Task: estimate the rev-vdW-DF2 result for H₂MnO₂ (space group C2/m).
Answer: shortest H–neighbor distance in the first coordination shell 0.980 Å and longest center-to-vertex distance in the H coordination polyhedron 0.980 Å

Q: What does DFT (PBEsol) give for TaVH (space group Cm)?
A: The shortest H–neighbor distance in the first coordination shell is 1.772 Å and the longest center-to-vertex distance in the H coordination polyhedron is 1.943 Å.

Q: What does DFT (PBE) give for Li2HOI (space group Pnma) (+5.4% shear strain between [100] and [010]) (remark: doubtful)?
A: The shortest H–neighbor distance in the first coordination shell is 0.981 Å and the longest center-to-vertex distance in the H coordination polyhedron is 0.981 Å.

Task: estimate the PBE+D3(BJ) result for LiOH (space group P4/nmm) (uniaxial [100] strain of +1.5%) (remark: doubtful).
Answer: shortest H–neighbor distance in the first coordination shell 0.970 Å and longest center-to-vertex distance in the H coordination polyhedron 0.970 Å